Computed values

* hexagonal MgSb5 (magnesium antimonide) (#193): r2SCAN+rVV10 density 6.22 g/cm³, energy above competing phases 147 meV/atom, cohesive energy 2.62 eV/atom, states at Fermi level 0.33 per eV per atom
* trigonal LiV4TlC42S8 (#143), double counting: fixed, bands: pbesol, kelvin: 600: PBEsol+DMFT at 600 K with a fixed double counting, paramagnetic paramagnet's gap by DMFT 0.0 eV, mass enhancement by DMFT 1.54, electronic heat capacity coefficient γ by DMFT, per formula unit 42.0 mJ/(mol K²), paramagnet's largest lasting local moment along one axis by DMFT 0.49 μB, largest instantaneous local moment along one axis by DMFT 1.84 μB